First-principles data

Formula; Case; Method; Remark; Result
interstitial H in amorphous Ga-Zn oxide (Ga:Zn = 2:1); mean over samples; HSE06 hybrid DFT; "a learned potential made the glass; the activation energy is too high, to judge by measurements"; long-range E_m from the lowest-energy site in the +1 charge state 1.33 eV
an O vacancy in amorphous In-Ga-Zn oxide (In:Ga:Zn = 1:3:6); 154-atom sample no. 5; DD-PBE0; "a learned potential made the glass; not checked against measurements"; long-range E_m from the lowest-energy site in the +2 charge state 1.56 eV
interstitial H in amorphous InGaZnO4 of low density (4.75 g/cm³); 168-atom sample no. 5; HSE06 hybrid DFT; "a learned potential made the glass; the activation energy is too high, to judge by measurements"; long-range E_m from the lowest-energy site in the +1 charge state 1.58 eV
H_i defect in amorphous In-Ga-Zn oxide, cation ratio In:Ga:Zn = 3:1:2; mean value over samples; HISS; "a learned potential made the glass; the activation energy is too high, to judge by measurements"; long-range E_m from the lowest-energy site in the +1 charge state 1.34 eV
V_O in amorphous In-Zn-O (In:Zn = 1:1 at. ratio); mean value over samples; HSE06 (relaxed in HSE06); "a learned potential made the glass; not checked against measurements"; long-range E_m from the lowest-energy site in the +2 charge state 1.25 eV
V_O in amorphous Ga-Zn-O (Ga:Zn = 1:5 at. ratio); N = 150 atoms, sample 1; HSE06 hybrid DFT; "a learned potential made the glass; not checked against measurements"; long-range E_m from the lowest-energy site in the +2 charge state 1.42 eV
oxygen vacancy in amorphous indium–gallium–zinc oxide (In:Ga:Zn atomic ratio 3:1:1); N = 168 atoms, sample 1; HISS; "a learned potential made the glass; not checked against measurements"; long-range E_m from the lowest-energy site in the +2 charge state 1.72 eV
H_i defect in amorphous In-Ga-Zn oxide, cation ratio In:Ga:Zn = 4:2:3; N = 168 atoms, sample 1; r2SCAN meta-GGA; "a learned potential made the glass; the activation energy is too high, to judge by measurements"; long-range E_m from the lowest-energy site in the +1 charge state 1.50 eV
oxygen vacancy in amorphous indium–gallium–zinc oxide (In:Ga:Zn atomic ratio 1:3:2); N = 168 atoms, sample 7; HISS; "a learned potential made the glass; not checked against measurements"; long-range E_m from the lowest-energy site in the +2 charge state 1.47 eV
an O vacancy in amorphous In-Ga-Zn oxide (In:Ga:Zn = 2:3:1); 174-atom sample no. 3; DD-PBE0; "a learned potential made the glass; not checked against measurements"; long-range E_m from the lowest-energy site in the +2 charge state 1.54 eV
V_O in amorphous In-Zn-O (In:Zn = 1:3 at. ratio); N = 153 atoms, sample 2; DD-PBE0; "a learned potential made the glass; not checked against measurements"; long-range E_m from the lowest-energy site in the +2 charge state 1.55 eV
V_O in amorphous In-Ga-O (In:Ga = 1:5 at. ratio); N = 180 atoms, sample 4; HSE06 hybrid DFT; "a learned potential made the glass; not checked against measurements; corrected for the glass's own relaxation"; long-range E_m from the lowest-energy site in the +2 charge state 1.25 eV
an O vacancy in amorphous In-Ga oxide (In:Ga = 3:1); mean over samples; HSE06 hybrid DFT; "a learned potential made the glass; not checked against measurements"; long-range E_m from the lowest-energy site in the +2 charge state 1.44 eV
V_O in amorphous Ga-Zn-O (Ga:Zn = 1:1 at. ratio); N = 162 atoms, sample 3; HSE06 (relaxed in HSE06); "a learned potential made the glass; not checked against measurements"; long-range E_m from the lowest-energy site in the +2 charge state 1.62 eV
interstitial H in amorphous In-Ga-Zn oxide (In:Ga:Zn = 1:1:4); 156-atom sample no. 2; DD-PBE0; "a learned potential made the glass; the activation energy is too high, to judge by measurements"; long-range E_m from the lowest-energy site in the +1 charge state 1.40 eV
H_i defect in amorphous In-Ga-Zn oxide, cation ratio In:Ga:Zn = 1:2:1; N = 171 atoms, sample 8; HSE06 hybrid DFT; "a learned potential made the glass; the activation energy is too high, to judge by measurements"; long-range E_m from the lowest-energy site in the +1 charge state 1.70 eV
interstitial H in amorphous Ga-Zn-O with an Ga/Zn atomic ratio of 1/2; N = 156 atoms, sample 4; HSE06 (relaxed in HSE06); "a learned potential made the glass; the activation energy is too high, to judge by measurements"; long-range E_m from the lowest-energy site in the +1 charge state 1.44 eV
an O vacancy in amorphous In-Ga-Zn oxide (In:Ga:Zn = 2:1:3); 162-atom sample no. 2; HSE06 (relaxed in HSE06); "a learned potential made the glass; not checked against measurements; the highest saddle's energy is only estimated; corrected for the glass's own relaxation"; long-range E_m from the lowest-energy site in the +2 charge state 0.91 eV
H_i defect in amorphous In-Ga-Zn oxide, cation ratio In:Ga:Zn = 2:1:2; N = 161 atoms, sample 6; HSE06 hybrid DFT; "a learned potential made the glass; the activation energy is too high, to judge by measurements"; long-range E_m from the lowest-energy site in the +1 charge state 1.44 eV
H_i defect in amorphous In-Ga-Zn oxide, cation ratio In:Ga:Zn = 5:1:3; N = 168 atoms, sample 3; HISS; "a learned potential made the glass; the activation energy is too high, to judge by measurements"; long-range E_m from the lowest-energy site in the +1 charge state 1.54 eV
interstitial H in amorphous Ga-Zn oxide (Ga:Zn = 5:1); 174-atom sample no. 7; HSE06 (relaxed in HSE06); "a learned potential made the glass; the activation energy is too high, to judge by measurements"; long-range E_m from the lowest-energy site in the +1 charge state 1.21 eV
H_i defect in amorphous In-Ga-Zn oxide, cation ratio In:Ga:Zn = 3:2:1; mean value over samples; r2SCAN meta-GGA; "a learned potential made the glass; the activation energy is too high, to judge by measurements"; long-range E_m from the lowest-energy site in the +1 charge state 1.21 eV
oxygen vacancy (V_O) in a-In2O3; N = 180 atoms, sample 2; HSE06 hybrid DFT; "a learned potential made the glass; not checked against measurements; corrected for the glass's own relaxation"; long-range E_m from the lowest-energy site in the +2 charge state 0.99 eV
H_i defect in amorphous In-Ga-Zn oxide, cation ratio In:Ga:Zn = 1:1:2; N = 162 atoms, sample 3; r2SCAN meta-GGA; "a learned potential made the glass; the activation energy is too high, to judge by measurements"; long-range E_m from the lowest-energy site in the +1 charge state 1.12 eV